1. Sb(OEt)3 adsorbed on α-cristobalite SiO2(101) with 4.9 single silanols per nm², coverage 0.61 per nm², intact: RPBE-D3//r²SCAN+rVV10 (remark: the same calculation in r2SCAN+rVV10 missed its lab check) ΔE_ads (negative means binding) -1.08 eV